Simulation summary

* diamond cubic Si in Fd-3m, substitutional Sb dopant, charge +1, no free-carrier scattering, 1e20 defects/cm³, 300 K, relaxation-time approximation: HSE06 (partly with r2SCAN force constants) + T-matrix and Boltzmann transport (remark: the same calculation in r2SCAN missed its lab check on dopants that give free carriers) phonon frequency at 50% cumulative lattice thermal conductivity 1.7 THz, phonon MFP at 50% thermal conductivity accumulation 870 nm
* zinc-blende InP in F-43m, interstitial Mg, charge +2, no free-carrier scattering, 1e20 defects/cm³, 300 K, relaxation-time approximation: PBEsol (partly with r2SCAN force constants) + T-matrix and Boltzmann transport (remark: the same calculation in r2SCAN missed its lab check on dopants that give free carriers; the defect's scattering is probably a little low) phonon frequency at 50% cumulative lattice thermal conductivity 1.1 THz, phonon MFP at 50% thermal conductivity accumulation 580 nm
* α-Al2O3 in R-3c, C atom occupying an O lattice site, charge -1, 1 unpaired electron, no free-carrier scattering, 1e20 defects/cm³, 300 K, relaxation-time approximation: r2SCAN + T-matrix and Boltzmann transport (remark: this method missed its lab check on dopants that give free carriers; the defect's scattering is probably a little low; leaves out scattering by the defect's spin or reorientation) phonon frequency at 50% cumulative lattice thermal conductivity 4.7 THz, phonon MFP at 50% thermal conductivity accumulation 57 nm
* wurtzite AlN in P63mc, As on Al's site, neutral, 1e20 defects/cm³, 300 K, relaxation-time approximation: r2SCAN + T-matrix and Boltzmann transport (remark: this method missed its lab check) phonon frequency at 50% cumulative lattice thermal conductivity 5.0 THz, phonon MFP at 50% thermal conductivity accumulation 72 nm
* zinc-blende BP in F-43m, Si interstitial, charge +2, no free-carrier scattering, 1e20 defects/cm³, 300 K, relaxation-time approximation: HSE06 (partly with r2SCAN force constants) + T-matrix and Boltzmann transport (remark: the same calculation in r2SCAN missed its lab check on dopants that give free carriers; from a small supercell, whose images affect the defect strongly; the force constants are rough) phonon frequency at 50% cumulative lattice thermal conductivity 3.2 THz, phonon MFP at 50% thermal conductivity accumulation 1100 nm
* 3C-SiC in F-43m, N on C's site, charge +1, no free-carrier scattering, 1e20 defects/cm³, 300 K, relaxation-time approximation: HSE06 (partly with r2SCAN force constants) + T-matrix and Boltzmann transport (remark: the same calculation in r2SCAN missed its lab check on dopants that give free carriers; the defect's scattering is probably a little low; the change in the bonds probably reaches beyond the atoms calculated) phonon frequency at 50% cumulative lattice thermal conductivity 5.4 THz, phonon MFP at 50% thermal conductivity accumulation 640 nm
* zinc-blende BN, Sb atom occupying a B lattice site, charge +1, 1 unpaired electron, no free-carrier scattering, 1e20 defects/cm³, 300 K, relaxation-time approximation: r2SCAN + T-matrix and Boltzmann transport (remark: this method missed its lab check on dopants that give free carriers; the defect's scattering is probably a little low; leaves out scattering by the defect's spin or reorientation) phonon frequency at 50% cumulative lattice thermal conductivity 12 THz, phonon MFP at 50% thermal conductivity accumulation 74 nm
* rutile GeO2 in P42/mnm, vacancy on Ge's site, charge -4, no free-carrier scattering, 1e20 defects/cm³, 300 K, relaxation-time approximation: HSE06 (partly with r2SCAN force constants) + T-matrix and Boltzmann transport (remark: the same calculation in r2SCAN missed its lab check on dopants that give free carriers; the defect's scattering is probably a little low; the change in the bonds probably reaches beyond the atoms calculated; a lower structure may have been missed; this charge state may not be the stable one) phonon frequency at 50% cumulative lattice thermal conductivity 3.1 THz, phonon MFP at 50% thermal conductivity accumulation 75 nm